Calculated properties

Within HSE06 on r2SCAN geometries, Co_i in amorphous GeO2 (Fermi level at mid-gap) (remark: not checked against measurements; a learned potential made the glass) is found to have a most stable charge state of 2 e.